DFT results

Compound & Symmetry & Method & Result \\
\hline
AuSH & #39 & HSE06 & calculated E_gap 2.44 eV \\
SrSnF4 & #129 & r²SCAN+rVV10 & Pugh's ratio B/G 2.06; speed of sound (longitudinal) 3.45 km s⁻¹; transverse wave speed cT 1.87 km s⁻¹; average sound velocity 2.09 km s⁻¹; ΘD 251 K; minimum lattice thermal conductivity κ_min 0.65 W/mK \\
ScCoIn2 & Cmcm & r²SCAN & Sc 3d orbital occupancy per atom 1.8; normalized first moment of the occupied Sc 3d projected density of states about EF -1.74 eV; Co 3d orbital occupancy per atom 7.9; normalized first moment of the occupied Co 3d projected density of states about EF -1.83 eV; In 5s orbital occupancy per atom 1.1; normalized first moment of the occupied In 5s projected density of states about EF -5.86 eV \\
LiNi6O6F & #139 & r²SCAN+U shifted to the HSE06 gap & direct absorption onset at α = 1 μm⁻¹ 4.92 eV; calculated energy difference ΔE (absorption onset minus band gap) 0.44 eV; direct absorption onset at α = 10 μm⁻¹ 5.12 eV; direct absorption coefficient at 589 nm 0.00 per μm; ideal solar cell efficiency η (thickness L = 0.5 μm, direct absorption) 0.0 % \\
GdLuCu2O2S2 & #99 & r²SCAN & average volume per atom 15.0 A^3/atom \\
Sc2PTe & P63/mmc & r²SCAN & hyperbolic spectral bandwidth Δ(ħω) 0.53 eV; interband ε2 averaged over 800–2500 nm 5.5 \\
ScNi6Sn6 & #191 & r²SCAN & Sc 3d orbital occupancy per atom 2.0; normalized first moment of the occupied Sc 3d projected density of states about EF -2.21 eV; Ni 3d orbital occupancy per atom 9.0; normalized first moment of the occupied Ni 3d projected density of states about EF -1.96 eV; Sn 5s orbital occupancy per atom 1.4; normalized first moment of the occupied Sn 5s projected density of states about EF -8.01 eV \\
Yb3Re2O10 & #12 & HSE06 & calculated E_gap 0.71 eV \\